ordered Mg₀.₅Zn₀.₅O [Cm, monoclinic] was studied in GGA-PBEsol, where its E_form equals -2.05 eV atom⁻¹. Mg₂BaSe₂S [Imm2, orthorhombic] was studied in r2SCAN meta-GGA, where its calculated band-gap energy equals 2.17 eV. Within GGA-PBEsol, MgZn3Se2Te2 [Pm] is found to have a calculated band-gap energy of 0.89 eV. ZnCuSr₂ [R3m, rhombohedral] (+3.6% [112̄0] uniaxial strain, lateral dimensions fixed) was studied in r²SCAN+SOC, where its DOS within ~0.2 eV of EF equals 0.683 states/eV per atom and its average vF equals 5.151 10⁵ m/s.